{"formula": "LiAgAl2Te4", "sg": "No. 7", "xc": "HSE06, with r2SCAN's spin-orbit correction", "calculated band gap in the cell [eV]": 2.59}